crystal & space group & method & bulk modulus [GPa] \\
\hline
tetragonal TiNbMoAl$_5$ & P4/mmm & PET-OMat-S (machine-learned potential) & 122 \\
WPdNi4 & F-43m & HSE12 & 268 \\
TiHfGa6 & P4/mmm & PET-OMat-S (machine-learned potential) & 88 \\
orthorhombic Ca$_6$Mg$_3$Ag$_2$Au & Cmmm & PET-OMAD-S (machine-learned potential) & 33 \\